Computed values

r²SCAN-D4//ωB97X-D3(BJ) predicts that the gas-phase dissociative ionization e⁻ + Sc(NH2)(OiPr)2 → Sc(NH2)(OiPr) + OiPr⁺ (rearranged) + 2 e⁻ (remark: not checked against measurements) has a thermodynamic energy threshold E_thr at 0 K of 10.58 eV. ωB97M-V//ωB97X-D3(BJ) predicts that the gas-phase dissociative ionization e⁻ + Co(EtCp)F → CoF⁺ + EtCp + 2 e⁻ (remark: not checked against measurements) has a thermodynamic energy threshold E_thr at 0 K of 12.19 eV.